Calculated properties

compound; space group; case; method; result
corundum-type Mg4Ta2O9; -; start: r²SCAN; GW (G0W0 from r2SCAN); computed electronic band gap 6.9 eV
barium tin telluride Ba2SnTe3; Pnma, #62; -; HSE; computed electronic band gap 2.1 eV
yttrium magnesium telluride Y2MgTe4; R-3m, #166; -; HSE; computed electronic band gap 1.8 eV
TaBeGa; Imma; (110) surface; r²SCAN; E_vac − EF 4.1 eV